Calculated properties

formula; symmetry; case; functional; result
In3AsTe6; P-1; -; HSE06; minimum vertical separation between the two lowest conduction bands near the CBM (HSE06, up to 5 eV) 0.12 eV
zinc-blende aluminum antimonide; -; carriers: electrons; HSE06; minimum vertical separation between the two lowest conduction bands near the CBM (HSE06, up to 5 eV) 0.22 eV
ottemannite tin sesquisulfide; Pnma; -; HSE06; "minimum vertical separation between the two lowest conduction bands near the CBM (HSE06, up to 5 eV) 0.00 eV; HSE06 mean effective mass m* of the heavier charge carrier 0.83 m0"
TlIBr; I4/mmm; carriers: electrons; HSE06; minimum vertical separation between the two lowest conduction bands near the CBM (HSE06, up to 5 eV) 2.00 eV
AgMgGaSe3; Cm; -; HSE06; minimum vertical separation between the two lowest conduction bands near the CBM (HSE06, up to 5 eV) 1.98 eV
chalcopyrite zinc tin phosphide; -; -; HSE06; minimum vertical separation between the two lowest conduction bands near the CBM (HSE06, up to 5 eV) 0.25 eV
chalcopyrite ZnSiAs2; I-42d; -; HSE06; minimum vertical separation between the two lowest conduction bands near the CBM (HSE06, up to 5 eV) 0.15 eV
lanthanum copper oxytelluride (LaCuOTe); P4/nmm; -; HSE06; "minimum vertical separation between the two lowest conduction bands near the CBM (HSE06, up to 5 eV) 0.46 eV; HSE06 density-of-states mass max(mde, mdh) 0.543 m0"